[DFT-r2SCAN] (11-20)-oriented ZnRbP surface (space group P63/mmc, #194), d_slab = 4.1 Å: surface energy γ = 0.41 J/m²